Calculations on a two-dimensional structure of ordered SnSe$_{0.5}$Te$_{0.5}$ (ε$_{biax}$ = +2.4% in plane) with GW (G₀W₀@r2SCAN) yield a calculated E$_{gap}$ of 1.3 eV.
With r2SCAN, we obtain for the scandium cobalt tin germanide Sc$_{2}$CoSnGe in C2/m a heat of formation of -0.6 eV per atom.
Calculations on Mg2MnSe3 in Imm2 with LDA yield a heat of formation of -0.8 eV per atom.
Calculations on Mg$_{6}$O$_{5}$Se in C2/m with HSE06 yield a Debye temperature from elastic constants of 635.0 K.
With MACE-MPA-0 (machine-learned potential), we obtain for ScTaFeGe2 in C2/m a bulk elastic modulus of 160 GPa.
With optPBE-vdW, we obtain for InGaPSb in P2221 an isotropic shear modulus μ (Hill approximation) of 26.98 GPa, a Hill Young's modulus E$_{H}$ of 68.26 GPa, a ν$_{H}$ of 0.265, an empirical Vickers hardness estimate of 4.073 GPa, an aggregate compressional wave velocity V$_{P}$ of 4.143 km/s and a polycrystalline transverse sound velocity of 2.342 km/s.
With HSE06, we obtain for BaIrO2 in Cmcm (+1% biaxial strain in the (010) plane) a near-Fermi-level density of states (DOS, window half-width ≈ 0.2 eV) of 0.363 states/eV per atom, an energy relative to the unstrained structure of 1.844 meV atom⁻¹ and an average in-plane stress (σ$_{xx}$ + σ$_{yy}$)/2 (tensile > 0) of 1.668 GPa.
Calculations on Ru4NiRh3Co6 in Pm with SevenNet-l3i5 (machine-learned potential) yield an atomic volume of 13 Å³/atom.